DFT results

According to r2SCAN, V at the Σ11 (113)[1-10] symmetric tilt grain boundary of fcc Cu (Cu substitutional site, 1.2 Å off the boundary plane, 1 solute/0.85 nm²) (remark: this method missed its lab check) has a segregation energy relative to a substitutional site in bulk Cu (negative = favorable segregation) of 0.00 eV.